Simulation summary

With HSE, we obtain for Ge6Si5C3 in Cm (remark: doubtful: it includes the strain energy of another functional's geometry) a formation energy of 0.34 eV/atom.
Calculations on K2WF6 in P-62m with GGA-PBEsol yield a formation energy of -2.29 eV/atom.
With PET-OMat-S (machine-learned potential), we obtain for CaAg2AlSe4 in I222 a formation energy of -0.78 eV/atom.
With optB86b-vdW, we obtain for Ta2SnTe6 in C2/m (remark: doubtful: it includes the strain energy of another functional's geometry) a formation energy of -0.26 eV/atom.
With r²SCAN, we obtain for SrNb2O6 (strontium metaniobate) in P-31m a formation energy of -3.15 eV/atom.
With rMS-RPBEl, we obtain for NbRu2Al3 in P4/mmm a formation energy of -0.58 eV/atom.
Calculations on PdTa2Se6 in C2/m with optPBE-vdW (remark: doubtful: it includes the strain energy of another functional's geometry) yield a formation energy of -0.57 eV/atom.
With LDA, we obtain for C6H6ClNO in P21 (remark: doubtful: it includes the strain energy of another functional's geometry) a formation energy of -0.26 eV/atom.
Calculations on MnCoAl in I4mm with RPA@PBEsol (remark: doubtful: it includes the strain energy of another functional's geometry) yield a formation energy of -0.17 eV/atom.
Calculations on TiHfCr in Imma with r²SCAN yield a formation energy of 0.19 eV/atom.
Calculations on SmZn5 in P6/mmm with BEEF-vdW (remark: doubtful: it includes the strain energy of another functional's geometry) yield a formation energy of -0.22 eV/atom.
With GGA-PBEsol, we obtain for TiFe2CoNi in P4mm a formation energy of -0.03 eV/atom.